Simulation summary

| compound | system | functional | remark | result |
|---|---|---|---|---|
| Cl-terminated Si(100)-(2×1), one Cl per dimer atom | etch step Cl2(g) → Cl (held as an anion, near the surface but with no covalent bond to it) + Cl (on the site's own Si and its neighbour Si), with the surface's Si-Si (the named bond) parted (the first reaction of Cl2 near the Si-Si dimer bond of (*Ge)2(*SiCl)SiCl; Ge in place of two of the site's Si neighbours), 1.18 nm² cell | transition-state theory on HSE06-D3(BJ)//r2SCAN+rVV10 with a ωB97M-V cluster correction | r2SCAN+rVV10 missed its lab check on barriers; another bond may react more easily | log10(rate/s⁻¹) per free site, from the gas at 1 Torr and 25 °C -12.0; log10(rate/s⁻¹) per free site, from the gas at 1 Torr and 250 °C -5.8; log10(rate/s⁻¹) per free site, from the gas at 1 Torr and 600 °C -2.4; common logarithm of the elementary-step rate constant in s⁻¹ at 25 °C, referenced to the adsorbed state -5.2; common logarithm of the elementary-step rate constant in s⁻¹ at 250 °C, referenced to the adsorbed state 2.0 |
| amorphous SiO₂ with a surface OH concentration of 4.1 per nm² | reaction O-SiH3* + H2O → O-SiH2(OH)* + H2 (co-reactant's ligand exchange; following O-H* + SiH3(NiPr2) → O-SiH3* + HNiPr2; the grafted Si is bonded to one O of the surface), 1.45 nm² cell | transition-state theory on RPBE//r2SCAN+rVV10 | r2SCAN+rVV10 missed its lab check on barriers; one patch of a glass that a learned potential made | log10(rate/s⁻¹) per free site from the gas at 1 Torr, 100 °C -14.7; log10(rate/s⁻¹) per free site from the gas at 1 Torr, 200 °C -11.7; log10(rate/s⁻¹) per free site from the gas at 1 Torr, 300 °C -9.8; log10(rate/s⁻¹) per free site from the gas at 1 Torr, 400 °C -8.4; log k (base 10, s⁻¹) referenced to the adsorbed state, T = 100 °C -8.0; log k (base 10, s⁻¹) referenced to the adsorbed state, T = 200 °C -4.2 |